Simulation summary

At the GGA-PBEsol level, Sn₂Al₃PtCa₃ (space group P6̄2m) shows a resistivity at 300 K of 25.0 μΩ cm.
According to rVV10, Bi₄S₃SeTe₂ (space group R3m) has a volume of 30.2 Å³ per atom.
At the r²SCAN level, BaSr2FeO5 (space group Immm) shows a lattice constant a of 3.844 Å, a lattice constant b of 5.935 Å, a lattice constant c of 11.66 Å, a density of 5.599 g/cm³, a mean distance to the nearest neighbour of 2.177 Å and a mean distance from Sr to its 7 nearest neighbours of 2.536 Å.
According to GGA-PBEsol, VWCu2 (space group Cmmm) (remark: without LO-TO splitting) has a highest zone-center phonon frequency of 275 cm⁻¹.
At the HSE level, Ag₃Pd (space group P6₃/mmc) (remark: doubtful: it includes the strain energy of another functional's geometry) shows a formation energy of -0.10 eV per atom.
According to rVV10, germanium(IV) selenide (GeSe₂) (space group R3̄m) (in the HfSe₂ lattice) (remark: without LO-TO splitting) has a highest zone-center phonon frequency of 236 cm⁻¹.
At the MACE-MPA-0+D3(BJ) (machine-learned potential) level, Ga₃BP₄ (space group P4̄m2) ((001) in-plane biaxial strain of +2.25%) shows an energy relative to the unstrained cell of 6.195 meV/atom and a mean in-plane stress, positive in tension of 2.464 GPa.
At the rVV10 level, TaS₂H (space group R3m) shows a formation energy of -0.94 eV per atom.